Computed values

* SiO2(101) surface (α-cristobalite) bearing 4.9 OH/nm² as single silanols, reaction O-Ni(iPr-amd)* + H2O + H2O → O-Ni(OH)* + HiPr-amd + H2O (co-reactant's ligand exchange; following O-H* + Ni(iPr-amd)2 → O-Ni(iPr-amd)* + HiPr-amd; the grafted Ni is bonded to one O and one OH of the surface; iPr-amd = N,N'-diisopropylacetamidinato), surface supercell of 1.63 nm²: ωB97M-V//r²SCAN+rVV10 (remark: not checked against measurements; the reference surface isn't in its lowest form; the reference surface relaxed to a lower form) co-adsorption energy of both molecules before reaction (negative if bound) -1.58 eV, reaction energy (from the separated reactants to the separated products) 0.63 eV, reaction energy (from the separated reactants to the adsorbed products, before desorption) -1.46 eV, desorption energy of both gaseous products 2.08 eV
* β-phase Si3N4(0001) with mixed surface termination, 6.0 NH2 plus 6.0 NH per nm², etch step (*N)SiF3 + HCl(g) + H2O(g) → *NH + H2O(g) + SiClF3(g) (HCl breaking the last Si-N back bond, with H2O as the proton's relay; once the site has reacted with 2 HF; the site also has a dative bond), cell area 1.50 nm²: RPBE//r²SCAN+rVV10 (remark: not checked against measurements; a proton is already shared or passed in the adsorbed state; the reference surface relaxed to a lower form) co-adsorption energy of both molecules before reaction (negative if bound) -0.65 eV
* Ge(111) with a single hydrogen atom chemisorbed on each first-layer germanium atom, etch step (*Ge)SiH(OH)2 + HF(g) + H2O(g) → *GeH + H2O(g) + SiHF(OH)2(g) (HF breaking the last Si-Ge back bond, with H2O as the proton's relay), in-plane cell area of 1.25 nm²: rev-vdW-DF2//r²SCAN+rVV10 (remark: not checked against measurements) co-adsorption energy of both molecules before reaction (negative if bound) -1.09 eV, reaction energy (from the separated reactants to the separated products) -1.08 eV, reaction energy (from the separated reactants to the adsorbed products, before desorption) -1.70 eV, desorption energy of both gaseous products 0.62 eV
* Si(110) with a single hydrogen atom chemisorbed on each first-layer silicon atom, etch step (*Si)(*SiH)2SiH + H2O(g) + H2O(g) → (*SiH)2SiH(OH) + *SiH + H2O(g) (H2O breaking the Si-Si back bond, with a second H2O as the proton's relay), in-plane cell area of 1.25 nm²: HSE06-D3(BJ)//r²SCAN+rVV10 (remark: not checked against measurements) co-adsorption energy of both molecules before reaction (negative if bound) -0.49 eV, reaction energy (from the separated reactants to the separated products) -0.02 eV, reaction energy (from the separated reactants to the separated products, at the best site found) -0.10 eV, reaction energy (from the separated reactants to the adsorbed products, before desorption) -0.37 eV, desorption energy of the gaseous product 0.35 eV